We ran DFT-r2SCAN on RbV2OTe2 in P4/mmm, no. 123 and found that its net moment is 0.0 μB per atom.